Formula	Space group	Theory	Remark	Result
rhombohedral BaTiF<sub>6</sub>(11-20) with a cubic Ag(110) overlayer	-	r²SCAN+rVV10	this method failed a lab check: work of separation	work per unit area to separate the interface into two free surfaces 0.378 J/m²
tetragonal CoF<sub>2</sub>(100) with an orthorhombic SrHfO<sub>3</sub>(001) overlayer	-	r²SCAN+rVV10	-	work per unit area to separate the interface into two free surfaces 2.05 J/m²; shortest nearest-neighbor distance across the interface 1.87 Å; interface dipole barrier -0.978 eV
rhombohedral GaGeTe(0001) with a tetragonal Mo<sub>2</sub>N(001) overlayer	-	r²SCAN+rVV10	-	shortest nearest-neighbor distance across the interface 2.85 Å; interface dipole barrier -0.343 eV
GaInAg<sub>2</sub>Te<sub>4</sub>	I-4, tetragonal	DFT (r2SCAN)	-	r2SCAN electronic dielectric constant 9.87
cubic LaZn(110) with a tetragonal Sn(101) overlayer	-	r²SCAN+rVV10	-	work per unit area to separate the interface into two free surfaces 2.04 J/m²; shortest nearest-neighbor distance across the interface 2.72 Å; contact potential difference 1.11 eV
hexagonal WSe<sub>2</sub>(0001) with a rhombohedral NaBiO<sub>3</sub>(0001) overlayer	-	r²SCAN+rVV10	-	work per unit area to separate the interface into two free surfaces 0.340 J/m²; shortest nearest-neighbor distance across the interface 3.10 Å; interface dipole barrier -0.352 eV
rhombohedral MgCN<sub>2</sub>(01-12) with a hexagonal Zr(10-10) overlayer	-	r²SCAN+rVV10	-	shortest nearest-neighbor distance across the interface 2.18 Å; interface dipole barrier 0.621 eV
rhombohedral MgTiO<sub>3</sub>(01-12)/monoclinic GdNbO<sub>4</sub>(010) heterostructure	-	r²SCAN+rVV10 with HSE06 band edges	4f levels left out	valence band offset E<sub>v</sub>(MgTiO<sub>3</sub>) − E<sub>v</sub>(GdNbO<sub>4</sub>) 0.749 eV; conduction band offset E<sub>c</sub>(MgTiO<sub>3</sub>) − E<sub>c</sub>(GdNbO<sub>4</sub>) 0.828 eV
Zn<sub>4</sub>SeS<sub>3</sub>	R3m, rhombohedral	DFT (r2SCAN)	-	crystallographic density D<sub>x</sub> 4.46 g/cc; E<sub>hull</sub> (compound itself excluded from the hull) 10 meV atom⁻¹; cohesive energy (E<sub>coh</sub>) 3.10 eV per atom
cubic C(111) with a cubic Cu<sub>2</sub>O(110) overlayer, lattice match 2	-	r²SCAN+rVV10	-	shortest nearest-neighbor distance across the interface 1.45 Å
orthorhombic Li<sub>3</sub>PO<sub>4</sub>(100) with a hexagonal Tc(0001) overlayer	-	r²SCAN+rVV10	this method failed a lab check: work of separation	work per unit area to separate the interface into two free surfaces 0.775 J/m²
bilayer with YOI on top of ZrSe<sub>2</sub>	-	HSE06 with r²SCAN's spin-orbit shift	-	calculated band gap E<sub>g</sub> of ZrSe<sub>2</sub> 1.08 eV; calculated band gap E<sub>g</sub> of YOI 4.44 eV
Fm-3m Na2S(111) on P63mc PbI2(0001)	-	r²SCAN+rVV10 with HSE06 band edges	-	valence band offset E<sub>v</sub>(Na<sub>2</sub>S) − E<sub>v</sub>(PbI<sub>2</sub>) 1.56 eV; conduction band offset E<sub>c</sub>(Na<sub>2</sub>S) − E<sub>c</sub>(PbI<sub>2</sub>) 2.94 eV
P63/mmc Mg(0001) on Fm-3m CaF2(111)	-	r²SCAN+rVV10 with HSE06 band edges	this method failed a lab check: a barrier's change between two metals on one substrate	n-type SBH 2.49 eV; p-type SBH 7.00 eV
bilayer with MgCl<sub>2</sub> on top of HfNCl	-	r²SCAN+rVV10	-	interlayer binding energy 10.8 meV/Å²; interlayer distance 3.36 Å; interfacial dipole step ΔV -0.00578 eV
hexagonal WN(0001)/monoclinic GdTaO<sub>4</sub>(001) interface	-	r²SCAN+rVV10 with HSE06 band edges	this method failed a lab check: a barrier's change between two metals on one substrate; 4f levels left out	n-type SBH 1.81 eV; p-type SBH 3.80 eV